crystal & space group & method & result \\
\hline
Fe$_{2}$CoNi$_{2}$Ir$_{7}$ & Cmm2, No. 35 & hybrid DFT (HSE06) & calculated E$_{g}$ 0.00 eV \\
Ga5AlP2As4 & Pmm2 & SCAN & volume 22.0 A^3/atom \\